(101) surface of α-cristobalite SiO₂ with 4.9 Q³ silanols/nm², band of the rock of CH3 bonded to C (mixed with the wag of CH2 bonded to C and Si; C-C stretch of CH2 bonded to C and Si; the higher in wavenumber of 2 such; one mode per cell) at the reacting site after the step O-H* + Si(nPr)Cl3 → O-Si(nPr)Cl2* + HCl, slab model with a cell area of 1.6 nm² / r2SCAN+rVV10 (remark: the product may have lower forms) / relative weight of the specified vibration in the band 43 %